First-principles data

Task: estimate the r2SCAN + a Boltzmann size-effect model result for B2 MgAg (space group Pm-3m) ((111) top surface, current in that plane and perpendicular to [10-1], single crystal with fully diffuse surfaces) (remark: not checked against measurements; its bulk resistivity comes from a calculation that missed its lab check).
Answer: 295 K resistivity of a square nanowire, 5 nm × 5 nm cross-section 20.6 uOhm cm, 295 K resistivity of a square nanowire, 10 nm × 10 nm cross-section 12.4 uOhm cm and 295 K resistivity of a square nanowire, 20 nm × 20 nm cross-section 8.03 uOhm cm

Task: estimate the HSE06 (relaxed in HSE06) result for H_i in a-In-Ga-Zn-O (In:Ga:Zn = 4:1:1) (model 7 (174 atoms/cell), Fermi level at EC, reservoir ½H2) (remark: a learned potential made the glass; not checked against measurements; includes a lasting rearrangement of the glass).
Answer: defect formation energy at the lowest-energy site (q = -1, OH beside two trapped electrons) 0.31 eV

Q: What does ωB97M-V//ωB97X-D3(BJ) give for the gas-phase dissociation Ru(allyl)Cl(CO)3⁺ → Ru(allyl)(CO)3⁺ + Cl (remark: not checked against measurements)?
A: The fragmentation energy at 0 K is 1.75 eV.

Task: estimate the transition-state theory on ωB97M(2)//PBE0-D3(BJ) result for the gas-phase reaction Ti(C5Me5)(OMe)3 + NH3 → Ti(NH2)(OMe)3 + C5Me5H (remark: not checked against measurements; the barrier from the reactants' complex may be much higher).
Answer: log10 of the pseudo-first-order rate constant in s⁻¹ at 100 Pa of co-reactant and 200 °C -16.6, log10 of the pseudo-first-order rate constant in s⁻¹ at 100 Pa of co-reactant and 300 °C -13.2 and log10 of the pseudo-first-order rate constant in s⁻¹ at 100 Pa of co-reactant and 400 °C -10.9

Task: estimate the transition-state theory on rev-vdW-DF2//r2SCAN+rVV10 result for WCl5 adsorbed on a full inhibitor layer of aniline (bound by aniline → C6H6N* + ½ H2; 4.5 per nm²) on clean TiN(100) surface (surface cell area 1.78 nm², p = 10 Pa) (remark: not checked against measurements; its electronic state is in doubt; the adsorbed precursor is ionized, so this holds only at about one per cell; with estimated vibrations).
Answer: log10 θeq of the intact molecule at 400 °C, neglecting reactions -8.9

Task: estimate the optB88-vdW//rev-vdW-DF2 result for the reaction Ru(PhEt)(chd)* → Ru(cyclo[C(CHCH3)CHCHCHCHCH])(chd)* + H* on Ru(0001) precovered with 7.5 NH per nm² (1.59 nm² cell, PhEt: ethylbenzene, chd: 1,3-cyclohexadiene) (remark: the same calculation in rev-vdW-DF2 missed its lab check on clean surfaces' barriers; any barrier to entering the layer is left out).
Answer: saddle-point energy with respect to the gaseous reactant -0.29 eV

Q: What does HSE06 at r2SCAN's lattice give for a F-on-C substitution in 4H-carborundum (4H polytype, charge -1, Cs symmetry, atom: the defect's F, with 1 Si as neighbours)?
A: The largest wavenumber from the one-atom partial Hessian (rest of the lattice frozen) is 603 cm⁻¹.

Q: What does r²SCAN give for an In atom (bonded to 5 O and 1 H; to 6 O without the defect; 2.18 Å from the defect) at an O vacancy holding one H (charge +1; as H on metal; the missing O was bonded to 3 In; nearest metals In at 2.0 Å, In at 2.2 Å, In at 2.5 Å, In at 3.2 Å and In at 3.7 Å) in amorphous In2O3 (remark: not checked against measurements; a learned potential made the glass; without the cell's charged background, about 0.2 eV higher per unit of positive charge; with the core hole its sign may differ)?
A: The initial-state In 1s core-level binding energy shift relative to the In average in the defect-free film is -0.04 eV and the initial-state In 1s core-level binding energy shift relative to the same atom in the defect-free structure is 0.31 eV.

Task: estimate the LAK on r2SCAN geometries result for an O atom (bonded to 1 In, 1 Ga and 1 Zn; 3.13 Å from the defect) at an O vacancy (charge +2; the missing O was bonded to 1 In and 3 Zn; nearest metals Zn at 2.1 Å, In at 2.2 Å, Zn at 2.7 Å, Zn at 2.8 Å and Ga at 3.3 Å) in InGaZnO4 in a low-density amorphous state at 5.53 g/cm³ (remark: such values missed their lab check; a learned potential made the glass).
Answer: ¹⁷O quadrupolar coupling constant C_Q 5.43 MHz

Q: What does ωB97M-V//r2SCAN+rVV10 give for the reaction Hf(C2H5)* + F* + C2H6(g) → Hf(C2H5)2* + HF(g) at a top Hf atom (originally bonded to 5 F and 1 O) on amorphous HfO2 with 6.7 F per nm² (1.19 nm² cell) (remark: not checked against measurements; a state may be metastable; one patch of a glass that a learned potential made; the surface is metastable, as it has a lower form)?
A: The ΔE_rxn for the ligand-uptake step is 2.64 eV.

Task: estimate the r2SCAN on r2SCAN+rVV10 geometries result for a surface O atom (bonded to H, and to F of the adsorbate; donating an H bond to O; 1.6 Å above the adsorbate-free surface's top heavy atom) beside reacted F2 (split into FHO (with OH from the slab, with no bond to the surface) and F (on Si)) on α-quartz SiO2(0001) with a geminal silanol density of 9.7 nm⁻² (surface coverage 0.70 nm⁻²) (remark: other products may be lower; less sure, as electrons probably drifted into a level that the hole pulls down).
Answer: Bader charge on O in the core-hole state, including the charge of the hole -0.33 e

Task: estimate the ωB97M-V//ωB97X-D3(BJ) result for the gas-phase dissociative electron attachment e⁻ + SiMe(OH) → SiMe⁻ + OH (remark: not checked against measurements).
Answer: thermodynamic energy threshold E_thr at 0 K 4.60 eV

Task: estimate the LAK on r2SCAN geometries result for an O atom (neighbours Zn at 1.90 Å (which has 3 O), In at 2.18 Å (5 O), In at 2.20 Å (5 O), In at 2.39 Å (6 O); 2.73 Å from the defect) at interstitial H (charge 0; as H on metal; nearest metals Zn at 1.7 Å, Zn at 1.8 Å, Ga at 2.9 Å, In at 3.0 Å and Zn at 3.1 Å) in amorphous In-Ga-Zn oxide (In:Ga:Zn = 5:1:6) (remark: a learned potential made the glass; the structure isn't a minimum in HSE06; this form is never the stable one in HSE06).
Answer: s-projected atomic spin population (PAW sphere) 0.001 electrons and spin-up minus spin-down p occupancy of the atom's PAW sphere 0.070 electrons

Q: What does r²SCAN give for a self-supporting film (orientation (001), thickness 1.17 nm) of tungsten silicide (space group I4/mmm, #139) (9 atomic layers, Si termination top and bottom, bulk-truncated d12(Si–W) = 1.29 Å) (remark: not checked against measurements)?
A: The excess energy with respect to bulk at 0 K is 0.384 eV/atom and the excess energy per unit nominal surface area at 0 K is 2.68 J m-2.

Task: estimate the r²SCAN result for an In atom (bonded to 5 O at 2.06 to 2.16 Å) in amorphous In-Zn oxide (In:Zn = 1:3) (defect-free, quenched sample 4) (remark: such values missed their lab check, which had only other elements; a learned potential made the glass).
Answer: ¹¹⁵In quadrupole coupling C_Q (eQV_zz/h) 252 MHz and EFG asymmetry parameter η 0.83

Q: What does HSE06 give for a substitutional Au impurity next to the F interstitial in elemental silicon (M_tot = 0 μ_B at q = +2, M_tot = 1 μ_B at q = +1) (remark: it has rearranged away from the named sites; such energies were too low in their lab check)?
A: The vertical transition energy for radiative electron capture, initial charge state +2 is 0.90 eV, the vertical excitation energy from the defect level to the CBM, initial charge state +1 is 1.11 eV and the vertical photoionization energy for hole emission from charge state +2 is 0.24 eV.